When VWTc2 [Fm-3m] (spin-orbit: if heavy) is calculated with Eliashberg theory (on r²SCAN's linear response, with PBEsol's spin-orbit correction), the isotropic Eliashberg Tc (r2SCAN, SOC-corrected where applicable) is 8.6 K, the superconducting transition temperature from anisotropic Eliashberg theory in r2SCAN, including any correction for spin-orbit coupling is 9.0 K, the electron-phonon coupling strength from r²SCAN with any correction for spin-orbit interaction is 0.78, the logarithmic moment ω_log of the Eliashberg spectral function at the r2SCAN level, after any spin-orbit correction is 21.7 meV, the Sommerfeld coefficient γ (r2SCAN, SOC-corrected where applicable) is 13.83 mJ/(mol K²) and the London magnetic penetration depth of the defect-free crystal (r2SCAN plus any SOC correction) is 45 nm.
We ran r²SCAN on LiZnGa [P63/mmc, No. 194] and found that its middle principal plasma frequency normalised by the highest is 0.78, its solar absorption efficiency of a flat surface is 27 %, its light transmittance τv of a layer of thickness 10 nm under daylight illumination is 19 %, its localised surface plasmon Q factor (−ε1/ε2) for 300 nm light is 1.86, its spectral reflectance at 300 nm is 78 % and its reflectance difference between polarizations at 300 nm is 9 points.